According to r²SCAN, an O atom (bonded to 1 In and 3 Ga; to 1 In and 2 Ga without the defect; 2.88 Å from the defect) at interstitial H (charge -1; as a hydroxyl; nearest metals In at 2.3 Å, Ga at 2.5 Å, In at 2.5 Å, Ga at 2.8 Å and Zn at 3.0 Å) in amorphous phase of InGaZnO₄ (3 K/ps quench) (remark: not checked against measurements; a learned potential made the glass; metals trap two of the electrons, and in HSE06 such forms are almost never as stable as charge +1; without the cell's charged background, about 0.2 eV higher per unit of positive charge; with the core hole its sign may differ) has an initial-state ΔBE(O 1s) vs. the O mean in the defect-free film of 0.26 eV and an initial-state O 1s core-level shift (CLS) from the same atom's binding energy in the pristine structure of 0.00 eV.